- Sr2MgMn2P2O2 (I-4m2), (001) surface: r²SCAN (remark: perhaps lowered by a distortion) surface energy 1.5 J/m2
- tetragonal BaC$_2$ (P4$_2$/mnm, tetragonal): r2SCAN+rVV10 volume 24 Å³/atom
- triclinic K$_3$CoFe$_3$O$_8$ (P1, triclinic): HSE06 density 3.06 g/cm³
- MoMn (Fd-3m), (221) surface: r²SCAN surface energy 2.6 J/m2
- Sr4SnRuO8 (P4/mmm): r²SCAN (remark: the magnetic order is undecided) largest atomic moment 1.15 μB, magnetisation 0.12 T, size of the spin polarisation at Fermi level 94 %, lead of parallel spins over the best other order 0.0 meV per magnetic atom
- monoclinic NaIn$_4$Ru$_3$O$_{14}$ (C2, monoclinic): r²SCAN volume 12 Å³/atom
- monoclinic La$_3$Ru$_2$In$_3$ (C2/m, monoclinic): r²SCAN formation energy -0.5 eV/atom
- cubic LiVCoGe (F-43m, cubic), j: 0.3, double counting: fixed, bands: pbesol, kelvin: 600: PBEsol+DMFT at 600 K with J = 0.3 eV and a fixed double counting, paramagnetic paramagnet's gap by DMFT 0.0 eV, mass enhancement by DMFT 1.42, electronic heat capacity coefficient γ by DMFT, per formula unit 27.5 mJ/(mol K²), paramagnet's largest lasting local moment along one axis by DMFT 0.58 μB, largest instantaneous local moment along one axis by DMFT 1.77 μB
- Au2RuO6 (P42/mnm): r²SCAN largest atomic moment 1.00 μB, magnetisation 0.00 T, size of the spin polarisation at Fermi level 0.00 %, lead of parallel spins over the best other order -6 meV per magnetic atom
- tetragonal HfTa$_2$ (I4/mmm, tetragonal): r²SCAN volume 19 Å³/atom
- cubic Mn$_2$AuAl (Fm-3m, cubic): r²SCAN formation energy -0.2 eV/atom
- orthorhombic CaFe$_{10}$O$_{16}$ (C222$_1$, orthorhombic): r2SCAN+U calculated band gap 2.1 eV
- Zr6Ta2NbC2N7 (R-3m), (01-12) surface: r²SCAN work function 3.2 eV
- monoclinic NbV$_2$O$_6$ (Pc, monoclinic): r2SCAN+U calculated least direct gap 0.38 eV
- hexagonal BN (P6$_3$/mmc, hexagonal): r²SCAN formation energy -1.4 eV/atom; vs experimental value: formation enthalpy = -254.4 kJ/mol (hexagonal, 298 K)
- orthorhombic Au$_3$IrOF$_4$ (Cmme, orthorhombic): r2SCAN+rVV10 formation energy -0.9 eV/atom